Within DFT-r2SCAN, the 10 non-hydroxyl O atoms (those within 4 Å of the defect) at interstitial H (charge +1; as a hydroxyl; nearest metals Zn at 2.3 Å, In at 2.5 Å, In at 2.6 Å, Ga at 2.8 Å and Zn at 3.0 Å) in amorphous InGaZnO4 (remark: not checked against measurements; a learned potential made the glass; without the cell's charged background, about 0.2 eV higher per unit of positive charge) is found to have a mean initial-state O 1s binding-energy shift (relative to the same atoms without the defect) of 0.16 eV.